Calculated properties

Ba₂LuWO₆ (Fm3̄m), (110) surface plane, 5.9 Å film by PET-OMat-S (machine-learned potential) -> γ_surf 1.1 J/m2